a-InGaZnO4 (low density, 5.24 g/cc), Zn atom (bonded to 4 O; 2.70 Å from the defect) at interstitial H (charge -1; as a hydroxyl; nearest metals Zn at 2.7 Å, In at 2.8 Å, Ga at 2.8 Å, In at 3.0 Å and Zn at 3.1 Å) by DFT-r2SCAN (remark: such values missed their lab check; a learned potential made the glass; metals trap two of the electrons, and in HSE06 such forms are almost never as stable as charge +1; includes a lasting rearrangement of the glass) => ⁶⁷Zn quadrupole coupling constant (C_Q) 26.9 MHz, electric-field-gradient (EFG) asymmetry η 0.75